First-principles data

formula  space group  method  result  lab value
tetragonal indium sulfide (In2S3)  No. 141  HSE06  calculated band-gap energy (incl. SOC) 1.87 eV  band gap = 2.1 eV
cubic Lu2Ni21B6  No. 225  r2SCAN  main component Vzz of the EFG tensor at Lu 0.00 ×10²¹ V/m²; main component Vzz of the EFG tensor at B 0.21 ×10²¹ V/m²; electric field gradient asymmetry η at the boron nucleus 0.00; absolute value of eQV_zz/h at the boron nucleus 0.205 MHz; max. NQR freq. (B) 0.102 MHz  -